Calculated properties

amorphous InGaZnO4 of low density (4.75 g/cm³), O atom (neighbours Ga at 1.92 Å (which has 4 O), In at 2.19 Å (5 O), In at 2.23 Å (5 O), Zn at 2.23 Å (4 O); 3.85 Å from the defect) at an O vacancy (charge 0; the missing O was bonded to 2 Ga and 1 Zn; nearest metals Ga at 2.1 Å, Ga at 2.4 Å, Zn at 2.6 Å, In at 3.6 Å and In at 3.6 Å)
functional: r2SCAN with half a core hole
remark: such values missed their lab check; a learned potential made the glass
chemical shift of the O K absorption edge onset vs. the same atom with the defect absent: 0.06 eV
defect-induced shift of the same atom's O K-edge absorption centroid: -0.01 eV

non-crystalline In-Ga oxide of metal composition In:Ga = 1:1, O atom (of a hydroxyl; neighbours Ga at 1.95 Å (which has 5 O), In at 2.09 Å (6 O), In at 2.49 Å (6 O); H at 0.971 Å; 0.97 Å from the defect) at interstitial H (charge +1; as a hydroxyl; nearest metals Ga at 2.5 Å, Ga at 2.6 Å, In at 2.7 Å, In at 3.0 Å and In at 3.0 Å)
functional: r2SCAN with half a core hole
remark: such values missed their lab check; a learned potential made the glass
chemical shift of the O K absorption edge onset vs. the same atom with the defect absent: 2.63 eV
defect-induced shift of the same atom's O K-edge absorption centroid: 1.53 eV

non-crystalline In-Zn oxide of metal composition In:Zn = 1:3, O atom (of a hydroxyl; neighbours Zn at 1.98 Å (which has 4 O), In at 2.28 Å (5 O); H at 0.987 Å; 0.99 Å from the defect) at interstitial H (charge +1; as a hydroxyl; nearest metals Zn at 2.3 Å, In at 2.7 Å, Zn at 2.7 Å, Zn at 2.8 Å and In at 2.8 Å)
functional: r2SCAN with a full core hole
remark: such values missed their lab check; a learned potential made the glass
chemical shift of the O K absorption edge onset vs. the same atom with the defect absent: 1.60 eV
defect-induced shift of the same atom's O K-edge absorption centroid: 0.77 eV